Simulation summary

| crystal | space group | system | experiment | theory | result |
|---|---|---|---|---|---|
| Ca5 Ni9 Si4 | R-3m | - | - | DFT (r2SCAN) | crystallographic density D_x 5.19 g/cc; ΔE vs. competing phases 40 meV atom⁻¹; cohesive energy 4.40 eV atom⁻¹; density of states at the Fermi level 0.33 per eV per atom |
| Br1 I1 Sc1 | I4/m | - | - | r2SCAN+rVV10 | crystallographic density D_x 4.55 g/cc; ΔE vs. competing phases 38 meV atom⁻¹; cohesive energy 3.88 eV atom⁻¹ |
| Br5 Te8 Y7 | Cm | - | - | r2SCAN+rVV10 | crystallographic density D_x 4.51 g/cc; ΔE vs. competing phases 66 meV atom⁻¹; cohesive energy 4.66 eV atom⁻¹ |
| Na6 O7 Si2 | P1 | - | - | DFT (r2SCAN) | crystallographic density D_x 2.68 g/cc; ΔE vs. competing phases 33 meV atom⁻¹; cohesive energy 4.73 eV atom⁻¹ |
| Cu2 Ni1 O3 | Pmmn | - | - | DFT (r2SCAN) | crystallographic density D_x 6.63 g/cc; ΔE vs. competing phases 38 meV atom⁻¹; cohesive energy 4.35 eV atom⁻¹ |
| Ra3AsI3 | Pmmm | - | - | DFT (r2SCAN) | crystallographic density D_x 5.26 g/cc; ΔE vs. competing phases 42 meV atom⁻¹; cohesive energy 3.35 eV atom⁻¹ |
| Be4 K1 P3 | P4/mmm | - | - | r2SCAN+rVV10 | crystallographic density D_x 2.25 g/cc; cohesive energy 3.86 eV atom⁻¹ |
| F1 O5 P1 Y2 | Cc | - | - | DFT (r2SCAN) | crystallographic density D_x 4.91 g/cc; cohesive energy 6.49 eV atom⁻¹ |
| Li3 Si1 | C2/m | - | - | DFT (PBE) | crystallographic density D_x 1.23 g/cc; ΔE vs. competing phases 98 meV atom⁻¹; cohesive energy 2.51 eV atom⁻¹; density of states at the Fermi level 0.24 per eV per atom |
| Ge1 N1 | P-3m1 | - | - | r2SCAN+rVV10 | crystallographic density D_x 5.31 g/cc; ΔE vs. competing phases 235 meV atom⁻¹; cohesive energy 4.39 eV atom⁻¹ |
| Hf2 Lu2 O7 | P-1 | spin-restricted | Hf2 Lu2 O7 (defect-fluorite, Fm-3m): density = 9.95 g/cm³ | DFT (r2SCAN) | crystallographic density D_x 10.05 g/cc; cohesive energy 7.54 eV atom⁻¹ |
| Cu8 S8 Tl3 | Imm2 | spin-restricted | - | DFT (r2SCAN) | crystallographic density D_x 6.38 g/cc; cohesive energy 3.53 eV atom⁻¹; density of states at the Fermi level 0.614 per eV per atom |
| Li1 Ni1 O6 Pt2 | C2/m | - | - | r2SCAN+U | crystallographic density D_x 7.95 g/cc; ΔE vs. competing phases 69 meV atom⁻¹ |
| NiRhVO5 | C2/c | - | - | r2SCAN+U | crystallographic density D_x 5.06 g/cc; ΔE vs. competing phases 42 meV atom⁻¹ |
| B1 Ni1 Ta1 | Cmcm | - | - | DFT (r2SCAN) | crystallographic density D_x 12.63 g/cc; ΔE vs. competing phases 2 meV atom⁻¹; cohesive energy 6.91 eV atom⁻¹; density of states at the Fermi level 0.33 per eV per atom |
| Tl2S3 | Cmc21 | - | - | r2SCAN+rVV10 | crystallographic density D_x 6.44 g/cc; ΔE vs. competing phases 14 meV atom⁻¹; cohesive energy 3.04 eV atom⁻¹ |
| Br1 Hg1 I1 | Pna2_1 | - | - | r2SCAN+rVV10 | crystallographic density D_x 6.32 g/cc; ΔE vs. competing phases 18 meV atom⁻¹; cohesive energy 1.64 eV atom⁻¹ |
| Co2 Fe2 H1 | I4/mmm | - | - | DFT (r2SCAN) | crystallographic density D_x 7.93 g/cc; cohesive energy 4.25 eV atom⁻¹; density of states at the Fermi level 0.495 per eV per atom |
| Cu6 P2 Pt3 Zn9 | Amm2 | - | - | DFT (r2SCAN) | crystallographic density D_x 9.61 g/cc; ΔE vs. competing phases 90 meV atom⁻¹; cohesive energy 3.27 eV atom⁻¹; density of states at the Fermi level 0.25 per eV per atom |
| Al3 Sb1 Se4 | P2_1/m | - | - | r2SCAN+rVV10 | crystallographic density D_x 4.13 g/cc; ΔE vs. competing phases 30 meV atom⁻¹; cohesive energy 3.92 eV atom⁻¹ |
| Ca4 Mn1 O5 | C2/m | - | - | r2SCAN+U | crystallographic density D_x 3.72 g/cc; ΔE vs. competing phases 18 meV atom⁻¹ |
| YScO3 | Pnma | - | density = 4.931 g/cm³ (perovskite, from unit-cell volume) | DFT (PBE) | crystallographic density D_x 4.84 g/cc; cohesive energy 7.07 eV atom⁻¹ |
| Br12 Se2 W3 | C2/m | - | - | r2SCAN+rVV10 | crystallographic density D_x 5.62 g/cc; ΔE vs. competing phases 15 meV atom⁻¹; cohesive energy 3.39 eV atom⁻¹ |
| Au2 Rb2 Si1 | Fd-3m | - | - | DFT (PBE) | crystallographic density D_x 5.70 g/cc; ΔE vs. competing phases 103 meV atom⁻¹; cohesive energy 2.61 eV atom⁻¹ |
| Bi1 Na1 Tl2 | P4/mmm | - | - | DFT (r2SCAN) | crystallographic density D_x 9.07 g/cc; ΔE vs. competing phases 45 meV atom⁻¹; cohesive energy 2.04 eV atom⁻¹; density of states at the Fermi level 0.61 per eV per atom |
| K2 Si8 Sr3 | R-3m | - | - | DFT (r2SCAN) | crystallographic density D_x 2.10 g/cc; ΔE vs. competing phases 86 meV atom⁻¹; cohesive energy 3.67 eV atom⁻¹ |
| C2 Mo1 U1 | Pnma | - | - | DFT (r2SCAN) | crystallographic density D_x 11.73 g/cc; ΔE vs. competing phases -116 meV atom⁻¹; cohesive energy 6.96 eV atom⁻¹; density of states at the Fermi level 0.67 per eV per atom |
| Mg2 Mn1 Zn1 | F-43m | - | - | DFT (r2SCAN) | crystallographic density D_x 4.05 g/cc; cohesive energy 2.02 eV atom⁻¹; density of states at the Fermi level 0.344 per eV per atom |
| Sr2PdO3 | Immm | - | density = 6.06 g/cm³ (X-ray density, X-ray powder diffraction) | DFT (r2SCAN) | crystallographic density D_x 6.05 g/cc; ΔE vs. competing phases -44 meV atom⁻¹; cohesive energy 4.98 eV atom⁻¹ |
| Ba5 In4 S7 Te4 | Imm2 | - | - | DFT (r2SCAN) | crystallographic density D_x 4.83 g/cc; ΔE vs. competing phases -5 meV atom⁻¹; cohesive energy 4.04 eV atom⁻¹ |
| Fe2 Ni1 O4 | P4_122 | - | Fe2 Ni1 O4 (spinel, Fd-3m): density = 5.37 g/cm³ (X-ray density) | r2SCAN+U | crystallographic density D_x 5.34 g/cc; ΔE vs. competing phases -32 meV atom⁻¹ |
| Ag1 F7 Mg1 Zn1 | P1 | - | - | DFT (r2SCAN) | crystallographic density D_x 3.58 g/cc; ΔE vs. competing phases 30 meV atom⁻¹; cohesive energy 3.59 eV atom⁻¹ |